DFT results

Crystal  Symmetry  Theory  Atomic volume [A^3/atom]
La3In5O12  Ia-3d  DFT (r2SCAN)  14.9
Li2CoSiO4  Pmn21  r²SCAN+U  10.1
Sr2SnSe4  Ama2  r²SCAN+rVV10  30.2
Pb8HfTi7O24  Pm-3m  hybrid DFT (HSE06)  12.3